Computed values

VSiGe (P3212) / r2SCAN-L / density of states within about 0.4 eV of the Fermi level 0.487 states/eV per atom / energy of mixing from VGe2 and VSi2 in the P6222 structure 37.94 meV/atom
Ba2Br5 (Ibam), -1.5% biaxial strain in the (001) plane / PBEsol (remark: doubtful) / density of states within about 0.4 eV of the Fermi level 0.214 states/eV per atom
Ni2In-type calcium hydride (P6_3/mmc), input structure: Cmcm, No. 63 / RPA@r2SCAN / energy relative to the Pnma structure 73.69 meV/atom
monoclinic Ag1 Cd2 Cu1 La2 P4 (Cm) / MACE-MPA-0 (machine-learned potential) / lowest optical phonon at the zone centre (negative if imaginary) 59.29 cm⁻¹
cubic Ag1 Au1 Ca1 In1 (F-43m) / PET-OMAD-S (machine-learned potential) / bulk modulus 69 GPa
rhombohedral niobium diselenide (NbSe2) (R-3m) / r2SCAN+D3(BJ) / density of states within about 0.4 eV of the Fermi level 0.529 states/eV per atom / highest zone-centre vibration of the computed cell 312.5 cm⁻¹
Cs2Mg3Zr2S8 (P-1) / r2SCAN+rVV10 (remark: doubtful) / hole mass (harmonic mean over directions) 1.998 m_e
CoAu2CuSn2 (Immm), +0.75% uniaxial strain along [100] / AM05 (remark: not the ground state) / magnetic moment 0.14 μB/atom
orthorhombic Ba2 Cu1 (Amm2) / LDA (remark: doubtful: it includes the strain energy of another functional's geometry) / formation energy 0.15 eV/atom
orthorhombic Hf1 Mg1 Ni2 (Immm) / r2SCAN+rVV10 / volume 14.5 Å³/atom
rhombohedral Sn1 Sr1 Te2 (R-3m) / r2SCAN (remark: without LO-TO splitting) / highest zone-center phonon 134 cm-1
monoclinic Ag2 Cd1 S1 Se3 Si1 (Cm), (001) biaxial strain, ε = -1% / SevenNet-0 (machine-learned potential) / lowest optical phonon at the zone centre (negative if imaginary) 30.34 cm⁻¹
monoclinic Al2 B1 Ga1 N4 (Pm) / PBEsol / formation energy -1.02 eV/atom
MgGa2Se4 (P-42m) / SOGGA / shear modulus (Hill average) 18.97 GPa / Young's modulus (Hill average) 49.31 GPa / elastic constant C11 62.94 GPa / elastic constant C12 46.96 GPa / elastic constant C13 27.55 GPa
Cd3Zn2STe4 (Cm) / HSE06 / lattice constant a 14.65 Å / lattice constant b 4.421 Å / lattice constant c 10.82 Å / density 5.493 g/cm³ / mean distance to the nearest neighbour 2.616 Å / β of the conventional cell 119.4 °
triclinic ordered GaSe0.75S1.25 (P1), (001) biaxial strain, ε = +1.2% / r2SCAN / lattice constant a 6.577 Å / lattice constant b 7.415 Å / lattice constant c 7.484 Å / density 3.845 g/cm³ / mean distance to the nearest neighbour 2.272 Å / shortest distance from Ga to its first shell of neighbours 2.195 Å
rhombohedral Pb4 Se3 Sn1 Te2 (R3m) / HSE06 / computed band gap 0.67 eV
rhombohedral Al1 O6 Sc3 (R3) / HLE16 / mean electronic relative permittivity 4.273 / long-wavelength refractive index (mean over directions) 2.067 / birefringence (extraordinary less ordinary index) -0.079
hexagonal Ag2 Ba1 Pt3 (P6/mmm), lattice fixed to that of BaPt3Cu2 / PBEsol / lowest optical phonon at the zone centre (negative if imaginary) 50.65 cm⁻¹
trigonal Cu3 In2 O6 Sc1 (P-3m1) / HSE06 / computed smallest direct gap 2.838 eV
trigonal Br2 Cl1 K3 (P-3m1) / r2SCAN+D4 / computed band gap 5.18 eV
PbGe3Si (Imm2), +1.5% uniaxial strain along [010] / r2SCAN / lattice constant a 4.124 Å / lattice constant b 4.200 Å / lattice constant c 29.61 Å / density 5.871 g/cm³ / mean distance to the nearest neighbour 2.513 Å / shortest distance from Ge to its first shell of neighbours 2.466 Å
hexagonal In1 Ni6 Sb1 (P-6m2), lattice fixed to that of Pd6InSb / LDA / computed band gap 0.00 eV
rhombohedral In1 O1 Y2 (R-3m) / PBEsol / resistivity times mean free path, ρλ (mean over directions) 19.38 10⁻¹⁶ Ω m² / resistivity times mean free path, ρλ (in the basal plane) 15.27 10⁻¹⁶ Ω m² / resistivity times mean free path, ρλ (along c) 41.96 10⁻¹⁶ Ω m² / Poisson's ratio (Hill average) 0.248 / longitudinal speed of sound in a polycrystal 5.092 km/s / transverse speed of sound in a polycrystal 2.949 km/s
rhombohedral I6 Pb2 Sn1 (R-3m) / r2SCAN+rVV10 / lowest optical phonon at the zone centre (negative if imaginary) 13.19 cm⁻¹
LiTaIrAl (F-43m), +4.5% biaxial strain in the (001) plane, other dimensions held / HSE06 / computed band gap 0.97 eV
orthorhombic selenium(IV) oxide (SeO2) (Fdd2) / r2SCAN (remark: doubtful: two programs disagree under PBEsol) / mean distance to the nearest neighbour 1.688 Å
AlS (R-3m) / rev-vdW-DF2 / volume 22.0 Å³/atom
BaAg2SiSe4 (I-42m) / HISS / volume 26.3 Å³/atom
tetragonal Fe1 Hf1 Ni1 Si2 (I-4m2), -0.8% axial strain in the [001] direction / PET-OMat-S (machine-learned potential) (remark: without LO-TO splitting) / highest zone-center phonon 515 cm-1
CdTi2C (Cm) / AM05 / density of states within about 0.4 eV of the Fermi level 0.684 states/eV per atom
CaCdZn2S4 (Amm2), +0.75% uniaxial strain along [100] / r2SCAN / volume 23.6 Å³/atom